With r2SCAN, we obtain for an O atom (bonded to 2 In and 2 Zn; 3.34 Å from the defect) at an O vacancy holding two H (charge 0; as two H on metals; the missing O was bonded to 2 Ga and 1 Zn; nearest metals Zn at 1.8 Å, Ga at 2.0 Å, Ga at 2.2 Å, In at 3.6 Å and Zn at 3.7 Å) in a-InGaZnO4 (cooling rate 270 K/ps) (remark: such values missed their lab check; a learned potential made the glass; includes a lasting rearrangement of the glass) a ¹⁷O QCC (C_Q) of -3.21 MHz and a ηQ of 0.21.
Calculations on an adlayer of Cp on Ni/Si-terminated NiSi(010) (axes b < a < c) (1.16 nm² cell) with r2SCAN+rVV10//rev-vdW-DF2 (remark: not checked against measurements) yield an integral formation energy per adsorbate at 0.9 nm⁻², CH4(g)/H2(g) references of 4.59 eV, an integral formation energy per adsorbate at 1.7 nm⁻², CH4(g)/H2(g) references of 4.84 eV, an integral formation energy per adsorbate at 2.6 nm⁻², CH4(g)/H2(g) references of 4.98 eV and an integral formation energy per adsorbate at 3.5 nm⁻², CH4(g)/H2(g) references of 5.22 eV.
With rev-vdW-DF2, we obtain for the band of the rock of SiH2 bonded to C and Ge (mixed with the rock of CH3 bonded to Si; one mode per cell) at the reacting site after the step SiH3CH3(g) → SiH2CH3* + H* (at the two atoms of one dimer (bare Ge and bare Ge)) on otherwise H-terminated Si(001)-2×1 (simulation cell of 2.4 nm²) (remark: not checked against measurements; the product may have lower forms) a surface-normal component of the infrared intensity per cell of 1.8 km/mol.
With r2SCAN+rVV10//rev-vdW-DF2, we obtain for CH2C(O)CHC(CH2)O adsorbed on the Co (0001) facet (remark: the same calculation in rev-vdW-DF2 missed its lab check) a ΔEf (vs. CH4(g), H2O(g), H2(g)) of 5.30 eV.
With r2SCAN+rVV10//rev-vdW-DF2, we obtain for the Al(CH3CH(CH2)CH3)Br fragment adsorbed on the aluminum-terminated (110) surface of Al3Ti (remark: the same calculation in rev-vdW-DF2 missed its lab check) a formation energy w.r.t. Al(s) + HBr(g) + CH4(g) + H2(g) of 0.27 eV.
With rev-vdW-DF2, we obtain for SiCl2F2 on the Si-terminated IrSi(011) surface (axes b < a < c) a change in zero-point energy upon adsorption of 0.02 eV, a total net Bader charge summed over the adsorbate atoms of -0.05 e, a ΔΦ (after minus before adsorption) at one adsorbate per 1.57 nm² of 0.03 eV and an ω_max of the adsorbate (harmonic) of 939 cm⁻¹.
With r2SCAN+rVV10, we obtain for a surface W atom (bonded to 10 W, and to N of the adsorbate; 0.2 Å above the adsorbate-free surface's top heavy atom; one of 3 alike) beside intact adsorbed Hf(NMe2)4 on bare W(110) slab (0.88 nm⁻² coverage) (remark: at best metastable, as a reacted form is lower) a d_min(W–W) of 2.74 Å, a length of the longest tungsten–tungsten bond of 3.25 Å and a surface–adsorbate W–N bond length of 2.31 Å.
With transition-state theory on RPBE//r2SCAN+rVV10, we obtain for the reaction AsH3(g) → AsH2* + H* (dissociative adsorption; AsH2 goes to the Ga atom and H to the As atom) at a threefold atom at the trench's edge and the dimer atom that it bears (bare Ga and bare As) on clean GaAs(001)(2×4)-β2 (surface supercell of 2.55 nm²) (remark: r2SCAN+rVV10 missed its lab check on barriers) a decadic logarithm of the rate per available site in 1/s, from the gas phase over the barrier, at 1 Torr and 400 °C of -4.6, a decadic logarithm of the rate per available site in 1/s, from the gas phase over the barrier, at 1 Torr and 550 °C of -3.2 and a decadic logarithm of the rate per available site in 1/s, from the gas phase over the barrier, at 1 Torr and 700 °C of -2.3.
With r2SCAN, we obtain for an O atom (bonded to 1 Ga and 3 Zn; 3.38 Å from the defect) at an O vacancy (charge +2; the missing O was bonded to 1 Ga and 2 Zn; nearest metals Zn at 2.3 Å, Zn at 2.6 Å, Zn at 2.7 Å, Zn at 2.7 Å and Ga at 3.1 Å) in amorphous GaZnO_x (Ga/Zn = 1/5) (remark: not checked against measurements; a learned potential made the glass; includes a lasting rearrangement of the glass; without the cell's charged background, about 0.2 eV higher per unit of positive charge; with the core hole its sign may differ) an initial-state ΔBE(O 1s) vs. the O mean in the defect-free film of 0.73 eV and a defect-induced initial-state shift in the O 1s binding energy of the same atom of 0.18 eV.
With HSE06 ΔSCF on r2SCAN geometries, we obtain for an O atom (neighbours Ga at 2.00 Å (which has 3 O), Ga at 2.04 Å (5 O), Ga at 2.05 Å (4 O), In at 2.21 Å (5 O); 2.58 Å from the defect) at an O vacancy holding one H (charge +1; as H on metal; the missing O was bonded to 3 Ga; nearest metals Ga at 2.0 Å, Ga at 2.2 Å, Ga at 2.7 Å, Ga at 3.0 Å and Ga at 3.3 Å) in amorphous InGaO_x (In/Ga = 1/5) (remark: not checked against measurements; a learned potential made the glass; includes a lasting rearrangement of the glass; without the cell's charged background, about 0.2 eV higher per unit of positive charge) a XPS chemical shift ΔEb of the O 1s level relative to its mean in the defect-free film of 0.53 eV.
Calculations on the reaction O-H* + (O)2AlCl* → (O)3Al* + HCl (later ligand exchange; following O-H* + AlCl3 → O-AlCl2* + HCl and then O-H* + O-AlCl2* → (O)2AlCl* + HCl; the grafted Al is bonded to two O and one OH of the surface) on hydroxylated alpha-Al2O3 (0001) surface with 15.3 bridging OH groups per square nanometre (surface supercell of 1.37 nm²) with r2SCAN+rVV10 (remark: the saddle covers only part of the step) yield a qB(reacting O, TS) of -1.60 e, a qB(reacting H, TS) of 0.60 e, a qB(reacting Al, TS) of 2.56 e and a qB(reacting Cl, TS) of -0.76 e.
Calculations on ZrO2, tetragonal, S.G. P42/nmc (polar-phase (111) in-plane lattice, ε∥ = -1%, this phase in its lowest-energy epitaxial orientation) with PBEsol (remark: the same calculation in r2SCAN+rVV10 missed its lab check) yield a mean static relative permittivity at constant strain of 52.5, a static ε^S33 in the film frame, fourfold axis at ~55° to the film normal of 65.9, a lowest eigenvalue of the clamped static dielectric tensor of 19.5, a middle eigenvalue of the static dielectric tensor at fixed strain of 50.7 and a largest principal static relative permittivity ε^S of 87.3.
Calculations on gas-phase C2F5COF fragmenting into CF2CF2CFO and atomic fluorine (parent molecule: pentafluoropropionyl fluoride) with ωB97M-V//ωB97X-D3(BJ) (remark: not checked against measurements) yield a bond cleavage energy at 0 K of 5.33 eV.
Calculations on a Ge dopant on a Mg site in periclase (magnesium oxide) (neutral, defect concentration 1 × 10²⁰ cm⁻³) with r2SCAN + T-matrix and Boltzmann transport (remark: this method missed its lab check) yield a relative lowering of the 300 K lattice thermal conductivity of 24 % and an extra thermal resistivity at T = 300 K of 5.8 m K/kW.
Calculations on gaseous InCl(OH2) (name: aquachloroindium) with r2SCAN-D4//ωB97X-D3(BJ) (remark: not checked against measurements) yield a vertical ionization energy of 9.02 eV, an adiabatic ionization potential of 8.46 eV, a vertical EA of 0.23 eV, an adiabatic electron affinity EA_ad (anion fragments into a weakly bound complex) of 0.61 eV and an anion VDE (anion is a weakly bound complex of fragments) of 1.06 eV.
Calculations on MoO2Cl2 adsorbed on a full inhibitor layer of trimethoxy(propyl)silane (bound by Si(nPr)(OMe)3 + H* → SiC5H13O2* + CH4O; 1.6 per nm²), less one molecule per cell, on a-Ta2O5 with a surface OH coverage of 4.7 per nm² (supercell area of 1.27 nm²) with transition-state theory on HSE06-D3(BJ)//r2SCAN+rVV10 (remark: not checked against measurements; one patch of a glass that a learned potential made; the slab has a lower form; with estimated vibrations) yield an Arrhenius desorption activation energy of the intact molecule at 400 °C of 1.29 eV, a decadic logarithm of the molecular desorption rate constant in s⁻¹ at 250 °C of 5.4, a decadic logarithm of the molecular desorption rate constant in s⁻¹ at 400 °C of 8.1 and a decadic logarithm of the molecular desorption rate constant in s⁻¹ at 550 °C of 9.9.